## LaPd2P2 (space group I4/mmm, no. 139)
DFT-PBE results
minimum optical phonon frequency ω_min at the Γ point (imaginary modes negative): 73.07 1/cm

## RbSnBr3 (space group Pm-3m), -1% biaxial strain in the (111) plane
DFT-PBE results
minimum optical phonon frequency ω_min at the Γ point (imaginary modes negative): -30.39 1/cm

## Sn3Ge5 (space group P3m1), at 1 GPa
GFN1-xTB (tight binding) results
minimum optical phonon frequency ω_min at the Γ point (imaginary modes negative): 16.13 1/cm

## SrNbO3 (space group Pm-3m, no. 221)
DFT-r2SCAN results
minimum optical phonon frequency ω_min at the Γ point (imaginary modes negative): 98.55 1/cm

## Hg2Zn4Se3Te3 (space group P3m1, no. 156)
DFT (LDA) results
minimum optical phonon frequency ω_min at the Γ point (imaginary modes negative): 17.21 1/cm

## ordered Sn0.125Ge0.125Si0.75 (space group P-42m, no. 111)
GFN1-xTB (tight binding) results
minimum optical phonon frequency ω_min at the Γ point (imaginary modes negative): 61.80 1/cm

## Al3PAs2 (space group Imm2)
GFN1-xTB (tight binding) results
minimum optical phonon frequency ω_min at the Γ point (imaginary modes negative): 68.01 1/cm

## ScGa2Al3N6 (space group C2/m, no. 12)
SevenNet-0 (machine-learned potential) results
minimum optical phonon frequency ω_min at the Γ point (imaginary modes negative): 184.4 1/cm